mTASK gives the (100) face of BaMgIn3 in I-4m2 (film thickness 7.2 Å) a work function Φ of 3.1 eV. r2SCAN gives the Sb_{Se} defect (site 1 of 2) in a sheet of Zr3S2Se4 (1 out of 12) (remark: doubtful) a work function Φ of 5.8 eV. PBEsol predicts that the (001) face of HfAs in Cmcm (film thickness 10.9 Å) has a work function Φ of 3.2 eV. HSE06 gives a (0001) thin film of Mn2Bi3 (roughly 9 Å in thickness, outermost Mn sites occupied by Cr) a work function Φ of 3.7 eV. PBEsol predicts that the (100) face of RuNiCuAl2 in I4mm (film thickness 7.4 Å) has a work function Φ of 4.2 eV. r²SCAN+SOC predicts that the (11-20) face of Mo2AlC in R3m (film thickness 7.5 Å) has a work function Φ of 4.0 eV. r2SCAN gives the (110) face of Nb3Ir4Zn in P4/mmm (film thickness 6.1 Å) a work function Φ of 4.6 eV. r2SCAN gives a (010) thin film of TaRu (roughly 10 Å in thickness, outermost Ru sites occupied by Cu) a work function Φ of 4.6 eV. PBEsol predicts that the (100) surface of Pt4Ni3Ga in I4/mmm (9.6 Å film) has a work function Φ of 5.3 eV. PBEsol gives the (010) face of CaMg5Ga2 in Immm (film thickness 12.6 Å) a work function Φ of 3.3 eV. r²SCAN+D3(BJ)-ATM gives the (110) surface of HfZr2NbN4 in P4/mmm (11.2 Å film) a work function Φ of 2.3 eV. vdW-DF2 predicts that the (001) face of VCr2Pt8 in Immm (film thickness 11.5 Å) has a work function Φ of 5.3 eV.